DFT results

Within transition-state theory on r²SCAN+rVV10 (no better than guessing on published processes), the initial uptake of bis(ethylbenzene)molybdenum after the inhibitor butanal (100 Pa; a full layer wherever it stays) on bare Mo(110) versus amorphous Si3N4 with 4.3 NH2 and 4.3 NH per nm² (gas-phase precursor at a pressure of 10 Pa) (remark: this method missed its lab check on sticking probabilities; first steps on ideal surfaces, not a film's selectivity; one patch of a glass that a learned potential made; the slab has a lower form; this approach missed its lab check on selectivity; uptake on Mo(110) may be too high; uptake on Si3N4 is rough) is found to have a log10(R_Mo(110)/R_Si3N4) for uptake at 150 °C of -12.8, a log10(R_Mo(110)/R_Si3N4) for uptake at 250 °C of -10.2 and a log10(R_Mo(110)/R_Si3N4) for uptake at 350 °C of -8.4.